Calculated properties

| Formula | Symmetry | System | Theory | Remark | Maximum zone-center phonon frequency (no LO-TO splitting) [cm⁻¹] |
|---|---|---|---|---|---|
| Sc2GaP | Cmcm | +1% (001) biaxial strain, out-of-plane dimension fixed | MACE-MPA-0 (machine-learned potential) | without LO-TO splitting | 341 |